Computed values

Ti2WPt intermetallic (#225), on the lattice of Ti2WCu by MS-B86bl → mean density of states in a window of roughly ±0.2 eV centred on E_F 0.243 states/eV per atom
MgLuPt2Al2 intermetallic (#164), on the lattice of MgLaPt2Al2 by DFT (PBEsol) → theoretical band gap E_g 0.00 eV
ZnGeO3 (C2/m) by PET-OMat-S (machine-learned potential) → mean phonon thermal conductivity κ_ph at a temperature of 300 K 6.448 W m-1 K-1, mean κ_lat of the monoisotopic crystal at room temperature 6.521 W m-1 K-1
barium strontium niobium oxide Ba3SrNb2O9 (#164) by evGW0@r²SCAN → theoretical smallest valence-to-conduction band gap at the same k-point 4.954 eV
ordered HgSe0.5Te0.5 (#31) by DFT (PBEsol) (remark: without LO-TO splitting) → highest optical phonon frequency at Γ 165 cm^-1
yttrium hafnium nitride Y2HfN3 (#139) by DFT (PBEsol) → ρλ perpendicular to the c-axis 14.61 10⁻¹⁶ Ω m², ρλ along the c-axis 16.41 10⁻¹⁶ Ω m², Poisson's ratio (Hill) 0.203, longitudinal sound velocity v_l (polycrystalline) 6.902 km s⁻¹, isotropic aggregate V_S 4.215 km s⁻¹, Debye temperature from elastic constants 586.6 K
GeLiNaSe4Zn (#7) by DFT (PBEsol) → bulk modulus B 33 GPa
Y2ScPt6Pd3 intermetallic (#12), +0.75% biaxial strain in the (010) plane by DFT (PBEsol) (remark: without LO-TO splitting) → highest optical phonon frequency at Γ 219 cm^-1